DFT results

Crystal  System  Functional  Bader charge on the adsorbate (net) [e]  Work function shift upon adsorption [eV]  Highest harmonic vibrational frequency of the adsorbate [1/cm]
CH2 on Ru(0001) precovered with C(CH2)3 (trimethylenemethane) at 2.9 per nm²  1.02 nm² cell, tmm: trimethylenemethane  rev-vdW-DF2  -0.46  -0.01  2884
CH2 adsorbed on Mo(110) precovered with 12.5 CO per nm²  1.12 nm² cell  rev-vdW-DF2  -0.57  0.22  2973